First-principles data

LaNdH6 (R-3m) by DFT-PBE -> total magnetic moment per atom 0.39 Bohr magnetons per atom
AuPdSn8 (C222) by revPBE -> enthalpy of formation -0.10 eV/atom
CHf2N (P4/mmm), (100) biaxial strain, ε = +3% by WC -> electronic density of states near the Fermi level (within about 0.2 eV) 0.241 states/eV per atom, mean Fermi velocity ⟨vF⟩ 8.504 10⁵ m/s
HfMoN2 (P-6), uniaxial [0001] strain of +3%, laterally clamped by DFT-PBE -> computed Eg 0.00 eV
MoNb3W2 (P3m1), uniaxial [11-20] strain of +1.6%, laterally clamped by LAK -> electronic density of states near the Fermi level (within about 0.2 eV) 0.732 states/eV per atom
BiNaO6Zr2 (P4mm) by DFT (r2SCAN) (remark: doubtful) -> directionally averaged hole effective mass (harmonic mean) 1.841 m0
AlBrNNa (R3m), under 2 GPa pressure by DFT-PBEsol -> relative volume change -9.442 %
MoRu3Si3Zr2 (Amm2) by PET-OMat-S (machine-learned potential) -> minimum optical phonon frequency ω_min at the Γ point (imaginary modes negative) 107.2 1/cm
Cl6MnSi (R3) by rev-vdW-DF2 -> enthalpy of formation -1.17 eV/atom
ordered Ga0.5Al0.5N (P3m1) by DFT (LDA) -> directionally averaged hole effective mass (harmonic mean) 0.626 m0
BiCa2O6Ta (Pmm2) by rVV10 -> atomic volume 16.8 A^3/atom
ordered W0.5Mo0.5Si2 (C2/m), (001) biaxial strain, ε = -1.5% by DFT-PBEsol -> lattice parameter a 8.324 Å, cell parameter along the b axis 3.150 Å, unit-cell parameter c 6.425 Å, D_calc 8.327 g/cm^3, average nearest-neighbor distance 2.566 Å, shortest Mo–neighbor distance in the first coordination shell 2.575 Å
CoIrSi2 (Pmn21), using the IrPtSi2 cell parameters by DFT-PBEsol -> computed Eg 0.00 eV
B2 AlNi, +2.4% [001] uniaxial strain by DFT-PBEsol -> electronic density of states near the Fermi level (within about 0.2 eV) 0.413 states/eV per atom, mean Fermi velocity ⟨vF⟩ 7.016 10⁵ m/s, strain energy per atom 2.828 meV per atom, applied uniaxial stress (σ > 0 for tension) 2.860 GPa
H6ZnZr (R-3m), under 20 GPa pressure by DFT-PBEsol -> atomic volume 5.8 A^3/atom
B2InN3 (Cmcm) by rev-vdW-DF2 (remark: doubtful) -> directionally averaged hole effective mass (harmonic mean) 1.008 m0